DFT results

Calculations on Au2BaGa (R-3m, no. 166) with SevenNet-l3i5 (machine-learned potential) yield a formation energy from the elements of -0.60 eV atom⁻¹.
With vdW-DF3-opt1, we obtain for CsMg4PAs2 (P4/mmm) a formation energy from the elements of -0.72 eV atom⁻¹.